According to HISS, the silicon–lithium complex (Si_Ga–Li_Zn) in InGaZnO₄ in P2/m, monoclinic (with its cations ordered, net spin 1 μB at charge +1 and 0 μB at charge 0) (remark: such barriers missed their lab check, and real ones can be far lower) has a classical barrier to electron trapping by the defect in charge state +1, from configuration-coordinate curves of 0.57 eV.